| crystal | space group | system | method | result |
|---|---|---|---|---|
| Ca6Sn2O | Fm-3m | Pb-for-Sn substitution, substitution level 1/8 | r2SCAN+rVV10 | ΔE_sub 0.23 eV |
| Hf3ZrTi2Ag6 | Cmm2 | - | r2SCAN meta-GGA | formation energy from the elements -0.08 eV/atom |